Calculated properties

Compound  Symmetry  Case  Functional  Remark  Surface energy per unit area [J/m^2]
Pb4SSeTe2  Cm  (010) surface, slab thickness = 11.0 Å  DFT (r2SCAN)  doubtful: it includes the strain energy of another functional's geometry  0.37
Ga2GeO5  Cmcm  (010) surface, slab thickness = 9.8 Å  hybrid DFT (HSE06)  -  1.12
ZrAuGa  F-43m  (110) surface, 17.6 Å film  r²SCAN+SOC  doubtful: it includes the strain energy of another functional's geometry  1.92
V2MoAu  P4/mmm  (110) surface, slab thickness = 4.4 Å  DFT (r2SCAN)  -  2.02
MgScPt  P-62m  (10-10) surface, 18.4 Å film  PET-OMat-S (machine-learned potential)  -  1.10
Pd2B  Pnnm  (010) surface, slab thickness = 12.7 Å  optB88-vdW  doubtful: it includes the strain energy of another functional's geometry  1.83
PtCu2  P-3m1  (11-20) surface, slab thickness = 6.7 Å  r²SCAN+SOC  doubtful: it includes the strain energy of another functional's geometry  1.95
Pd3Au4  Immm  (010) surface, slab thickness = 7.9 Å  DFT-PBEsol  -  1.61
ZnMoF6  R-3  (11-20) surface, 10.4 Å film  PET-OMat-S (machine-learned potential)  -  0.56
LaNi2SbN  Cmcm  (100) surface, slab thickness = 7.5 Å  DFT-PBEsol  -  1.28
Ti2V2Mn  I4/mmm  (101) surface, slab thickness = 11.8 Å  DFT-PBEsol  -  2.64
Lu2O2Se  P-3m1  (11-20) surface, slab thickness = 7.4 Å  TM  doubtful: it includes the strain energy of another functional's geometry  1.31
Ta3NbV  C2/m  (100) surface, 19.8 Å film  hybrid DFT (HSE06)  doubtful: it includes the strain energy of another functional's geometry  2.77
NbV5  P-3m1  (10-10) surface, slab thickness = 11.1 Å  PET-OMat-S (machine-learned potential)  -  2.43
MoRh4Pt4  I4/mmm  (100) surface, 12.2 Å film  DFT (r2SCAN)  -  2.49
La3As2S  Immm  (010) surface, slab thickness = 9.0 Å  PET-OMat-S (machine-learned potential)  -  0.59
TaVWSi6  Fmm2  (010) surface, slab thickness = 11.9 Å  hybrid DFT (HSE06)  doubtful: it includes the strain energy of another functional's geometry  2.32
CaCu4Zn4  I4/m  (101) surface, slab thickness = 11.4 Å  DFT (LDA)  doubtful: it includes the strain energy of another functional's geometry  1.40
CaPtAs  P-6m2  (11-20) surface, slab thickness = 8.4 Å  hybrid DFT (HSE06)  doubtful: it includes the strain energy of another functional's geometry  1.06
MoCo2Ni  I-4m2  (100) surface, slab thickness = 7.1 Å  optB86b-vdW  doubtful: it includes the strain energy of another functional's geometry  3.15
AuCu2Sn3  P-3m1  (10-10) surface, slab thickness = 7.3 Å  DFT (r2SCAN)  -  0.81
MgNb2S4  Pnnm  (100) surface, 14.3 Å film  DFT-PBEsol  -  1.67
WP2  C2/m  (110) surface, slab thickness = 8.7 Å  DFT-PBEsol  -  1.60
TiGe  Cmcm  (001) surface, slab thickness = 9.2 Å  DFT-PBEsol  -  1.67
ScZrSi  P4/nmm  (100) surface, 4.0 Å film  r²SCAN+rVV10  -  1.69
Hg3ZnSe2Te2  R3m  (11-20) surface, slab thickness = 6.6 Å  GAM  doubtful: it includes the strain energy of another functional's geometry  0.09
Nb6Mo5Co  Immm  (001) surface, slab thickness = 13.5 Å  hybrid DFT (HSE06)  doubtful: it includes the strain energy of another functional's geometry  3.07
Zr3Rh2NiGa3  P-62m  (10-10) surface, 6.2 Å film  PET-OMat-S (machine-learned potential)  -  1.72
Hf2ZrCN2  Immm  (010) surface, slab thickness = 11.4 Å  PET-OMat-S (machine-learned potential)  -  1.28
La2AgF8  C2/m  (010) surface, slab thickness = 11.3 Å  DFT (r2SCAN)  -  0.46
Sc2Ru3Al  Cmmm  (100) surface, slab thickness = 8.7 Å  rev-vdW-DF2  doubtful: it includes the strain energy of another functional's geometry  2.22
TaPd  P4/nmm  (100) surface, 6.6 Å film  hybrid DFT (HSE06)  doubtful: it includes the strain energy of another functional's geometry  2.75